## K2ZnSi2O6 (C2221), N substituting for O (site 1 of 4), 1 in 24
r²SCAN results
net spin moment of the cell: 1 μB
largest spin moment on one atom: 0.569 μB

## GaAl7P8 (P3m1), neutral P vacancy (site 2 of 8), 48-atom cell
DD-PBE0 results
remark: doubtful: the run may have ended in a false, metastable or unconverged electronic or spin state
net spin moment of the cell: 0.500 μB
largest spin moment on one atom: 0.102 μB

## InGaAl2P4 (I-4), V_P⁰, 32-atom cell
r²SCAN results
remark: doubtful
net spin moment of the cell: 0.333 μB
largest spin moment on one atom: 0.050 μB

## rhombohedral LaAlO3 (R-3c), Nb substituting for La, 1 in 8
r²SCAN results
net spin moment of the cell: 2 μB
largest spin moment on one atom: 1.505 μB

## K2AcBiSe4 (P2/m), V_Bi⁰, 32-atom cell
r²SCAN results
net spin moment of the cell: 3 μB
largest spin moment on one atom: 0.303 μB

## LiLa2FeO6 (R-3), Ag_Fe, 1 in 4
PBEsol+U results
remark: not the ground state
net spin moment of the cell: 9 μB
largest spin moment on one atom: 2.817 μB

## ZrGeO4 (C2/c), Ag_Zr, 1 in 4
PBEsol results
remark: doubtful: it relaxed to a cell whose proportions differ from the given one's by over 8%
net spin moment of the cell: 1 μB
largest spin moment on one atom: 0.294 μB

## K3Ir2O6 (R-3), neutral Ir vacancy (site 2 of 3), 44-atom cell
PBEsol results
net spin moment of the cell: 3 μB

## Cd5HgS3Se3 (P3m1), Li_Hg, 1 in 4
HSE06 results
remark: doubtful
net spin moment of the cell: 0.000 μB
largest spin moment on one atom: 0.000 μB

## L12 MnNi3, Mo_Ni, 16.7% Mo
vdW-DF-cx results
remark: doubtful
net spin moment of the cell: 6.538 μB
largest spin moment on one atom: 2.719 μB

## AlB3N4 (P-43m), V_B⁰, 32-atom cell
rSCAN results
net spin moment of the cell: 3 μB
largest spin moment on one atom: 0.451 μB

## Al2S3 (I41md), Sb_S (3-fold site), 1 in 24
MGGAC results
net spin moment of the cell: 1.011 μB
largest spin moment on one atom: 0.320 μB

## Lu2Ti2O7 (C2/m), Ca_Lu, 1 in 6
r2SCAN+D3(BJ) results
remark: doubtful: the moment doesn't fit the electron count, so bands are partly filled on this k-mesh
net spin moment of the cell: 0.872 μB
largest spin moment on one atom: 0.075 μB

## Sc2VIr5B2 (P4/mbm), Ru_Ir (4-fold site), 1 in 20
r2SCAN+rVV10 results
remark: doubtful
net spin moment of the cell: 6.358 μB

## MoSSe, P_S in a sheet, 1 in 12
PBEsol results
net spin moment of the cell: 1 μB
largest spin moment on one atom: 0.246 μB

## cubic CdS (F-43m), Zr_Cd, 1 in 16
r2SCAN+D3(BJ) results
remark: doubtful: the moment doesn't fit the electron count, so bands are partly filled on this k-mesh
net spin moment of the cell: 1.279 μB
largest spin moment on one atom: 0.721 μB

## NiAl (P-3m1), In_Al (next to 9 Al and 3 Ni), 1 in 27
TM results
remark: doubtful: the cells may be in different spin or electronic states, so their differences needn't come from the stated change
net spin moment of the cell: 8.78 μB

## Ba2NH (R3m), V_Ba⁰ (site 1 of 2), 28-atom cell
r²SCAN results
net spin moment of the cell: 2 μB
largest spin moment on one atom: 0.433 μB

## InAlN2 (Pm), Si substituting for N (site 3 of 8), 1 in 16
r²SCAN results
net spin moment of the cell: 0.998 μB
largest spin moment on one atom: 0.206 μB

## CsRbCd2P2 (P-3m1), Cd_P⁰, 24-atom cell
PBEsol+D3 results
remark: doubtful
net spin moment of the cell: 0.000 μB
largest spin moment on one atom: 0.000 μB

## CoAlCl6, V_Co⁰ in a sheet, 32-atom cell
LDA results
net spin moment of the cell: 2.995 μB
largest spin moment on one atom: 0.300 μB

## ordered Ge0.2Si0.8 (I-4m2), V_Si⁰ (site 2 of 5), 50-atom cell
AM05 results
net spin moment of the cell: 0.064 μB
largest spin moment on one atom: 0.004 μB

## MnFeAl2 (Cmcm), V_Mn⁰, 32-atom cell
PBEsol results
remark: doubtful
net spin moment of the cell: 19.45 μB

## LiNbO3-type LiTaO3, Ga_Ta, 25% Ga
BEEF-vdW results
net spin moment of the cell: 1.999 μB
largest spin moment on one atom: 0.521 μB

## Ba2AlTaO6 (Fm-3m), W_Ta, 1 in 4
PBEsol results
net spin moment of the cell: 1 μB

## CuFe4NiO8 (C2/m), Mn_Fe (4-fold site), 25% Mn
AM05 results
remark: doubtful: the moment doesn't fit the electron count, so bands are partly filled on this k-mesh
net spin moment of the cell: 12.35 μB
largest spin moment on one atom: 3.719 μB

## MgC2 (P42/mnm), Se_C, 1 in 32
TASK results
net spin moment of the cell: 1.999 μB
largest spin moment on one atom: 0.686 μB

## CuAlF6 (R-3), V_Al⁰, 32-atom cell
PBEsol results
net spin moment of the cell: 5 μB
largest spin moment on one atom: 1.097 μB

## ordered Ga0.5Al0.5Sb (C222), V_Sb⁰ (site 1 of 2), 24-atom cell
r²SCAN results
net spin moment of the cell: 0.926 μB
largest spin moment on one atom: 0.116 μB

## NbAs2 (C2/m), Cr_Nb, 10% Cr
r²SCAN results
net spin moment of the cell: 1 μB
largest spin moment on one atom: 2.375 μB

## wurtzite CdSe (P63mc), Sn substituting for Se, 1 in 18
r²SCAN results
net spin moment of the cell: 2 μB
largest spin moment on one atom: 0.487 μB

## Hg3Zn4S7 (I-4m2), neutral Hg vacancy (site 1 of 2), 28-atom cell
LDA results
remark: doubtful
net spin moment of the cell: 0.475 μB
largest spin moment on one atom: 0.083 μB